CdInGaO4 in Cm, neutral missing Cd atom, 28-atom supercell, elemental reference states
functional: vdW-DF-cx
remark: doubtful: it includes the strain energy of another functional's geometry
defect formation energy: 4.91 eV